Bi2Sc4O9 (No. 1); r²SCANh; clamped-ion dielectric permittivity ε(∞) 4.30; frequency of the lowest Γ-point optical mode 69 cm-1; frequency of the highest optical mode at the Γ point (LO–TO splitting included) 733 cm-1
Mg2HgTe3 (Imm2); HSEsol; clamped-ion dielectric permittivity ε(∞) 6.44; frequency of the lowest Γ-point optical mode 33 cm-1; frequency of the highest optical mode at the Γ point (LO–TO splitting included) 280 cm-1
In2S3 (R-3c); HSEsol; clamped-ion dielectric permittivity ε(∞) 7.52; frequency of the lowest Γ-point optical mode 66 cm-1; frequency of the highest optical mode at the Γ point (LO–TO splitting included) 353 cm-1; vs experiment: In2S3 (β, I41/amd): electronic permittivity 6.5 (300 K, n-type)
CaHfN2 (R-3m); r²SCANh; clamped-ion dielectric permittivity ε(∞) 7.37; frequency of the lowest Γ-point optical mode 129 cm-1; frequency of the highest optical mode at the Γ point (LO–TO splitting included) 641 cm-1
Y2VO5 (No. 15); HSE06, on the structure from r²SCAN+U; clamped-ion dielectric permittivity ε(∞) 3.79
Ca3Nb2O8 (No. 166); r²SCANh; clamped-ion dielectric permittivity ε(∞) 3.39; frequency of the lowest Γ-point optical mode -89 cm-1; frequency of the highest optical mode at the Γ point (LO–TO splitting included) 964 cm-1
GaGeTe (No. 166); DFT (r2SCAN); clamped-ion dielectric permittivity ε(∞) 10.40
cubic pyrochlore Cd2Nb2O7; hybrid DFT (HSE06); clamped-ion dielectric permittivity ε(∞) 5.23; frequency of the lowest Γ-point optical mode -123 cm-1; frequency of the highest optical mode at the Γ point (LO–TO splitting included) 906 cm-1
Cu2CdGeSe2S2 (C2); DFT (r2SCAN); clamped-ion dielectric permittivity ε(∞) 9.71; frequency of the lowest-lying optical mode 54 cm-1; frequency of the highest optical mode at the Γ point (LO–TO splitting included) 368 cm-1; refractive index for light polarised along the slowest principal axis 3.22; average Ge BEC 2.78 e
GeSiO4 (I-4); DFT (r2SCAN); clamped-ion dielectric permittivity ε(∞) 2.37; frequency of the lowest Γ-point optical mode 153 cm-1; frequency of the highest optical mode at the Γ point (LO–TO splitting included) 1116 cm-1
Li3TaO4 (No. 13); r²SCANh; clamped-ion dielectric permittivity ε(∞) 3.46; frequency of the lowest Γ-point optical mode 84 cm-1; frequency of the highest optical mode at the Γ point (LO–TO splitting included) 843 cm-1
KIO4 (I41/a); hybrid DFT (HSE06); clamped-ion dielectric permittivity ε(∞) 2.45; frequency of the lowest Γ-point optical mode 65 cm-1; frequency of the highest optical mode at the Γ point (LO–TO splitting included) 906 cm-1
MgTi2O2(PO4)2 (No. 14); r²SCAN0; clamped-ion dielectric permittivity ε(∞) 3.21; frequency of the lowest Γ-point optical mode 115 cm-1; frequency of the highest optical mode at the Γ point (LO–TO splitting included) 1270 cm-1
MgCd4Te5 (I-4m2); HSEsol; clamped-ion dielectric permittivity ε(∞) 6.61; frequency of the lowest Γ-point optical mode 31 cm-1; frequency of the highest optical mode at the Γ point (LO–TO splitting included) 284 cm-1
BiAl(BO3)2 (R-3); PBE0; clamped-ion dielectric permittivity ε(∞) 3.77; frequency of the lowest Γ-point optical mode 118 cm-1; frequency of the highest optical mode at the Γ point (LO–TO splitting included) 1408 cm-1
Ag2MgGeSe4 (No. 7); r²SCANh; clamped-ion dielectric permittivity ε(∞) 6.19; frequency of the lowest Γ-point optical mode 27 cm-1; frequency of the highest optical mode at the Γ point (LO–TO splitting included) 311 cm-1
fluorite CaF2; DFT (r2SCAN); clamped-ion dielectric permittivity ε(∞) 2.20; vs experiment: electronic permittivity 2.04
SrZnV2O7 (P21/c); r²SCAN+U; clamped-ion dielectric permittivity ε(∞) 3.76; frequency of the lowest Γ-point optical mode 41 cm-1; frequency of the highest optical mode at the Γ point (LO–TO splitting included) 1002 cm-1; lowest polar transverse optical phonon frequency ω_TO 41 cm-1; zero-frequency birefringence 0.507
La3Ga5SiO14 (P3); r²SCANh; clamped-ion dielectric permittivity ε(∞) 3.56; frequency of the lowest Γ-point optical mode 62 cm-1; frequency of the highest optical mode at the Γ point (LO–TO splitting included) 998 cm-1
zinc-blende BeTe; DFT (r2SCAN); clamped-ion dielectric permittivity ε(∞) 6.90; vs experiment: electronic permittivity 7 (zinc blende, 298 K, infrared reflection)
CuInSnSe4 (No. 82); DFT (r2SCAN); clamped-ion dielectric permittivity ε(∞) 9.21
Cd3O(OH)4 (No. 164); DFT (r2SCAN); clamped-ion dielectric permittivity ε(∞) 3.68
wurtzite-kesterite Ag2ZnSiS4; DFT (r2SCAN); clamped-ion dielectric permittivity ε(∞) 5.85
Nd3Ga5SiO14 (No. 143); DFT (r2SCAN); clamped-ion dielectric permittivity ε(∞) 3.71; frequency of the lowest Γ-point optical mode 81 cm-1; frequency of the highest optical mode at the Γ point (LO–TO splitting included) 985 cm-1; mean infrared-active phonon frequency 107 cm-1